crystal, space group, case, functional, remark, formation enthalpy [eV], experiment
Al₂C₂Nb₃Ti, No. 156, "neutral C vacancy defect (next to 3 Nb and 3 Ti), 32-atom supercell, referenced to the pure elements", PBE, doubtful, 3.08, -
O₂Si, No. 46, "neutral Si vacancy defect, supercell of 36 atoms, under silicon-rich conditions", PBE, doubtful, 15.87, -
zinc-blende GaP, No. 216, "neutral P vacancy defect, supercell of 32 atoms, under phosphorus-rich conditions", PBE, doubtful: it includes the strain energy of another functional's geometry, 3.32, -
AlIn₂O₆Sc, No. 146, "neutral In vacancy defect (site 2 of 2), 40-atom supercell, referenced to the pure elements", MACE-MPA-0 (machine-learned potential), -, 6.63, -
Rh, Fm-3m, "neutral Rh vacancy, 27-atom cell, from the pure elements", SevenNet-l3i5 (machine-learned potential), -, 1.16, Rh (Fm-3m): vacancy formation energy 1.71 eV
AlBInN₃, No. 8, "neutral Al-on-In antisite (site 2 of 2), 36-atom supercell, referenced to the pure elements", PBEsol+D3(BJ), doubtful: it includes the strain energy of another functional's geometry, -2.85, -
ordered In₀.₈Al₀.₂P₀.₆Sb₀.₄, No. 8, "neutral Al-on-In antisite (site 2 of 4), 30-atom supercell, referenced to the pure elements", PBEsol, -, -0.27, -
defect chalcopyrite Al₂Se₄Zn, -, "neutral Zn vacancy defect, 35-atom supercell, referenced to the pure elements", PBEsol, doubtful: it includes the strain energy of another functional's geometry, 3.25, -
Sc4Se3Te3, -, "neutral Se-on-Te antisite (3-fold site) in a sheet, 20-atom cell, from the pure elements", PBE, -, -0.76, -
HfS₆Zr₂, No. 164, "neutral S vacancy defect (next to 1 Hf, 3 S and 3 Zr), 36-atom supercell, referenced to the pure elements", PBEsol, doubtful, -0.04, -
zinc-blende Si₀.₅Ge₀.₅, No. 216, "neutral Si-on-Ge antisite, supercell of 54 atoms, under germanium-rich conditions", r²SCAN+rVV10, doubtful: it includes the strain energy of another functional's geometry, -0.11, -
delta-H₂Ti, -, "neutral Ti vacancy defect, supercell of 48 atoms, under titanium-rich conditions", r²SCAN+rVV10, doubtful: it includes the strain energy of another functional's geometry, 2.33, -
Mo4SSe7, Cm, "neutral Mo vacancy (site 4 of 4), 24-atom cell, from the pure elements", r2SCAN, doubtful: it includes the strain energy of another functional's geometry, 5.14, -
HfO₄Sn, No. 65, "neutral O vacancy defect (next to 2 Hf and 1 Sn), 24-atom supercell, referenced to the pure elements", PBE, -, 4.53, -
Bi₂GeSb₂Te₇, No. 156, "neutral Ge-on-Bi antisite (site 1 of 2), 36-atom supercell, referenced to the pure elements", rVV10, -, 0.56, -
TaMoS3Se, P3m1, "neutral Mo-on-Ta antisite, 24-atom cell, from the pure elements", PBEsol, doubtful: it includes the strain energy of another functional's geometry, 0.49, -
B-O₅Ta₂, -, "neutral Ta vacancy defect, supercell of 28 atoms, under tantalum-rich conditions", PBEsol, -, 13.31, -
BaRh₂, No. 227, "neutral interstitial C, supercell of 24 atoms, under barium-rich conditions", PBEsol, doubtful, -1.06, -
Ba₂NbO₆Sn, No. 123, "neutral Ba vacancy defect, 30-atom supercell, referenced to the pure elements", PBEsol, -, 2.92, -
Ga4PAs3, Amm2, "neutral As vacancy (site 1 of 2), under -1.5% of biaxial strain in the (001) plane, 48-atom cell, from the pure elements", PET-OMAD-S+D3(BJ) (machine-learned potential), -, 2.76, -
ordered CuIn₀.₅Ga₀.₅S₂, No. 82, "neutral In vacancy defect, 32-atom supercell, referenced to the pure elements", PBE, -, 2.58, -
AgCuAs2S2, Pmn21, "neutral Cu-on-Ag antisite, 24-atom cell, from the pure elements", PBEsol, doubtful: it includes the strain energy of another functional's geometry, -0.10, -
laitakarite (Bi4Se3), R-3m, "neutral Bi vacancy (next to 6 Se), 28-atom cell, Se-rich", PBE+D3, doubtful: it includes the strain energy of another functional's geometry, 1.05, -
Sc7AlN8, Cmmm, "neutral Al-on-Sc antisite (site 3 of 3), 32-atom cell, from the pure elements", PBE, doubtful: it includes the strain energy of another functional's geometry, 1.94, -
ordered GeS₀.₂₅Se₀.₅Te₀.₂₅, No. 6, "neutral Te vacancy defect, 32-atom supercell, referenced to the pure elements", r²SCAN+rVV10, -, 1.84, -
SnGeSiN4, Pm, "neutral N vacancy (site 3 of 8), 28-atom cell, from the pure elements", r2SCAN, doubtful: it includes the strain energy of another functional's geometry, 5.35, -
HfZrGe2O8, I-4, "neutral O interstitial, 24-atom cell, from the pure elements", PBEsol, doubtful: it includes the strain energy of another functional's geometry, 1.74, -
O₆RbW₂, No. 225, "neutral W vacancy defect, 36-atom supercell, referenced to the pure elements", PET-MAD-S 1.6 (machine-learned potential), -, 12.88, -
S₄VW, No. 187, "neutral interstitial H, 24-atom supercell, referenced to the pure elements", PBE, doubtful: it includes the strain energy of another functional's geometry, 0.12, -
PtInAl, F-43m, "neutral Pt vacancy, 24-atom cell, from the pure elements", MACE-MPA-0 (machine-learned potential), -, 2.11, -
ordered In₀.₈Ga₀.₂P₀.₆As₀.₄, No. 8, "neutral native P interstitial, 30-atom supercell, referenced to the pure elements", PET-OMat-S (machine-learned potential), -, 1.91, -
ordered SnS₁.₅Se₀.₅, No. 46, "neutral native S interstitial, 24-atom supercell, referenced to the pure elements", r²SCAN+rVV10, doubtful: it includes the strain energy of another functional's geometry, 0.74, -